GGA-PBEsol run on cubic Mg2Sn, (001) in-plane biaxial strain of +3% (remark: doubtful) finished: basal-plane ρ_e-ph at 300 K = 59.10 micro-ohm cm, c-axis ρ_e-ph at 300 K = 97.90 micro-ohm cm, electron-phonon coupling strength λ = 0.147, 300 K electron mean free path = 20.13 nm
r²SCAN run on CuAl2-type AgIn2 finished: basal-plane ρ_e-ph at 300 K = 12.79 micro-ohm cm, c-axis ρ_e-ph at 300 K = 14.31 micro-ohm cm, electron-phonon coupling strength λ = 0.806, 300 K electron mean free path = 7.718 nm
r²SCAN run on face-centered cubic Ir, under uniaxial strain of +3.6% in the [001] direction, other dimensions fixed finished: basal-plane ρ_e-ph at 300 K = 6.129 micro-ohm cm, c-axis ρ_e-ph at 300 K = 5.866 micro-ohm cm, electron-phonon coupling strength λ = 0.506, 300 K electron mean free path = 6.814 nm [lab value: unstrained Ir (Fm-3m): resistivity = 5.3 μΩ cm (293 K), electron–phonon coupling constant = 0.33 (by McMillan's formula, from Tc and Debye temperature, assuming mu* = 0.13); unstrained Ir (fcc, Fm-3m): resistivity = 5.3 μΩ cm (273 K)]
GGA-PBEsol run on Ti2CN (space group R3m, #160) finished: basal-plane ρ_e-ph at 300 K = 16.95 micro-ohm cm, c-axis ρ_e-ph at 300 K = 16.37 micro-ohm cm, electron-phonon coupling strength λ = 0.326, 300 K electron mean free path = 7.958 nm